Simulation summary

Formula  Space group  System  Method  Highest power factor over relaxation time (300 K) [×10¹⁰ W/(m K² s)]  Highest power factor over relaxation time (600 K) [×10¹⁰ W/(m K² s)]  Highest power factor over relaxation time (900 K) [×10¹⁰ W/(m K² s)]
ordered Cd0.25Zn0.75Se  Amm2, #38  mobile electrons  r2SCAN + SOC  1.4  3.8  6.8